First-principles data

* InAs (110) [F-43m] covered by LiTa3O8 (110) [C2/c]: r2SCAN+rVV10 with HSE06 band edges hole barrier from LiTa3O8 into InAs -3.52 eV, electron barrier from InAs into LiTa3O8 1.09 eV